We ran optB88-vdW//r2SCAN+rVV10 on the reaction [C6H6N]* + MoCl5 → Cl* + [C6H6N]MoCl4 at a full inhibitor layer of aniline (bound by aniline + OH* → C6H6N* + H2O; 3.3 per nm²) on (0001)-oriented hexagonal La₂O₃ with a hydroxyl-terminated surface carrying 10.0 OH sites per nm² (1.20 nm² cell) (remark: not checked against measurements; from a constrained structure, not a true saddle; the constraint may raise the top; the slab has a lower form; the surface has many forms, and lower ones may exist) and found that its transition-state energy (relative to the separated reactants) is -0.76 eV.

When the reaction Si-H* + MoCl5 → Si-Cl* + MoHCl4 on OH/H-terminated Si(100)-(2×1) (one of each per dimer, all OH on the same side of the dimer row) (1.18 nm² cell) is calculated with optB88-vdW//r2SCAN+rVV10 (remark: r2SCAN+rVV10 missed its lab check on barriers; a lower path may exist; a lower, reacted state exists; includes a surface proton's move), the activation barrier (from the adsorbed state) is 1.29 eV.

When RuO4 adsorbed on a full inhibitor layer of butyltrihydroxysilane (bound by Si(nBu)(OH)3 → SiC4H11O3* + ½ H2; 5.4 per nm²) on clean (111) surface of copper (1.48 nm² cell, gas at 10 Pa) is calculated with transition-state theory on r2SCAN+rVV10 (remark: not checked against measurements; the reference layer relaxed to a lower form; with estimated vibrations), the log10 of the equilibrium fractional coverage by the intact molecule, ignoring reactions (250 °C) is -6.7.

When the reaction C4H9S* → C4H8 + SH* at a full inhibitor layer of butanethiol (bound by BuSH → C4H9S* + H*; 4.4 per nm²) on bare NiSi(010), in the setting Pnma, whose b is the shortest axis (1.13 nm² cell) is calculated with r2SCAN+rVV10 (remark: this method missed its lab check on layers' densities and losses; the slab has a lower form), the activation barrier is 1.47 eV, the reaction energy (to the adsorbed products) is 0.98 eV, the reaction energy (to the separated products) is 1.58 eV and the desorption energy of the gaseous product is 0.60 eV.